Calculated properties

Formula  Symmetry  Case  Theory  Remark  Result
Ti₃SrBa₂O₉  No. 38  -0.5% biaxial strain in the (001) plane  PBEsol  -  volume 12 Å³/atom
SnCs₂GeBr₃Cl₃  No. 47  -  r2SCAN  doubtful: it includes the strain energy of another functional's geometry  formation enthalpy -1.5 eV atom⁻¹